Compound, Space group, System, Functional, Remark, Fermi contact term for ⁶⁹Ga [MHz], Ga-69 dipolar hyperfine constant A_dip (A∥ = A_iso + 2A_dip) [MHz]
wurtzite GaN, P63mc, "B on Ga's site next to Zn on Ga's site, charge 0, spin 1/2, about C1 symmetry, nucleus: Ga with 4 N at 1.92 to 1.94 Å, 1.94 Å from the atom with the most spin", r2SCAN on HSE06 geometries, the isotropic part lacks core polarization; in a test radical the isotropic part was over 25% off the all-electron value, -99.0, 3.03
zincblende gallium monoarsenide, F-43m, "Fe interstitial, charge +1, spin 3/2, about C3v symmetry, nucleus: Ga with 4 As at 2.41 to 2.53 Å and 1 Fe at 2.56 Å, 2.56 Å from the atom with the most spin, mean of 3 alike", DD-PBE0 on HSE06 geometries, the isotropic part lacks core polarization, -18.5, -1.38